Calculated properties

Q: What does r²SCAN+rVV10 give for ordered MgSe$_{0.75}$S$_{0.25}$ (space group Pmn2$_1$)?
A: The average volume of magnesium atoms by Bader partitioning is 6.6 Å3, the average volume of selenium atoms by Bader partitioning is 44.7 Å3 and the average volume of sulfur atoms by Bader partitioning is 40.1 Å3.